melt-quenched amorphous InGaZnO4 (quench rate 3 K/ps), In atom (neighbours O at 2.03, 2.13, 2.16, 2.22 and 2.29 Å; nearest metal Zn at 3.07 Å; 2.91 Å from the defect) at interstitial H (charge +1; as a hydroxyl; nearest metals Zn at 2.4 Å, Zn at 2.4 Å, In at 2.6 Å, Zn at 2.7 Å and In at 2.9 Å) | LAK on r²SCAN geometries (remark: such values missed their lab check, which had only other elements; a learned potential made the glass) | ¹¹⁵In quadrupole coupling C_Q (eQV_zz/h) -257 MHz | ηQ 0.62